{"formula": "lanthanum silver antimonide LaAgSb", "sg": "P6_3/mmc", "xc": "DFT (PBEsol)", "volume [Å³/atom]": 25.6}
{"formula": "calcium vanadium iodide Ca2VI6", "sg": "P-31m", "xc": "vdW-DF2", "volume [Å³/atom]": 41.2}
{"formula": "cesium sodium osmium oxide CsNaOsO4", "sg": "I-4", "xc": "DFT (PBEsol)", "volume [Å³/atom]": 23.0}
{"formula": "magnesium cadmium zinc oxide Mg4CdZnO6", "sg": "P-3m1", "case": "-2.4% strain applied along the [0001] axis", "xc": "DFT (r2SCAN)", "volume [Å³/atom]": 9.8}
{"formula": "Sr-Pt-Hg compound SrPt2Hg3", "sg": "P6/mmm", "xc": "MACE-MPA-0 (machine-learned potential)", "volume [Å³/atom]": 23.5}
{"formula": "Ir-Rh-Pt compound IrRhPt10", "sg": "C2/m", "case": "biaxial ε_∥ = +1.5%, (001) plane", "xc": "DFT (r2SCAN)", "volume [Å³/atom]": 15.2}
{"formula": "ordered In0.125Ga0.875Sb", "sg": "F-43m", "xc": "DFT (r2SCAN)", "volume [Å³/atom]": 29.6}
{"formula": "V2Zr2CN3", "sg": "Cmmm", "xc": "DFT-LDA", "volume [Å³/atom]": 10.3}